{"compound": "NaAsTi2O6", "space_group": "C2/m", "method": "HSE06", "energy of formation [eV per atom]": -2.34}
{"compound": "VSb2", "space_group": "I4/mcm", "method": "LDA", "density of states within about 0.2 eV of the Fermi level [states/eV per atom]": 0.839}
{"compound": "tetragonal Ti3Pt2Si", "space_group": "#123", "method": "PET-OMat-S (machine-learned potential)", "bulk modulus [GPa]": 167}
{"compound": "CdSnP2 chalcopyrite", "system": "[001]–[100] shear strain: +6.75%", "method": "PBEsol", "lowest optical phonon at the zone centre (negative if imaginary) [cm⁻¹]": 55.41}
{"compound": "monoclinic BaCa2I4Br2", "space_group": "#5", "method": "HISS", "theoretical band gap [eV]": 5.49}
{"compound": "PtIrSi", "space_group": "F-43m", "method": "LDA", "volume [Å³ per atom]": 14.7}
{"compound": "tetragonal Sc2RhZn", "space_group": "#123", "method": "r²SCAN-L", "remark": "doubtful", "mean Fermi velocity [10⁵ m/s]": 3.918}
{"compound": "trigonal Tl3In5S4", "space_group": "#156", "method": "SCAN+rVV10", "energy of formation [eV per atom]": -0.41}
{"compound": "tetragonal KLi2VO4", "space_group": "#121", "method": "r2SCAN", "lowest optical phonon at the zone centre (negative if imaginary) [cm⁻¹]": 158.4, "mean electronic relative permittivity": 3.043, "long-wavelength refractive index (mean over directions)": 1.744, "birefringence (extraordinary less ordinary index)": 0.038}
{"compound": "cubic PdSnSb", "space_group": "#216", "method": "SCAN", "volume [Å³ per atom]": 23.1}
{"compound": "Ti6InSn2", "space_group": "P-62m", "method": "HSE06", "density of states within about 0.2 eV of the Fermi level [states/eV per atom]": 0.545}
{"compound": "InGa2B2P5", "space_group": "R3m", "system": "at 1.5 GPa", "method": "PBEsol", "lowest optical phonon at the zone centre (negative if imaginary) [cm⁻¹]": 43.41}
{"compound": "orthorhombic Ta2Mo2CN3", "space_group": "#25", "method": "AM05", "theoretical band gap [eV]": 0.00}
{"compound": "Ti3STe5", "space_group": "P3m1", "method": "r²SCAN+rVV10", "volume [Å³ per atom]": 26.1}
{"compound": "hexagonal Sc3AuZn3Si2", "space_group": "#189", "method": "r²SCAN+SOC", "energy of formation [eV per atom]": -0.74}
{"compound": "BaHfAs2O8", "space_group": "C2/m", "method": "SevenNet-l3i5+D3(BJ) (machine-learned potential)", "lowest optical phonon at the zone centre (negative if imaginary) [cm⁻¹]": 14.08}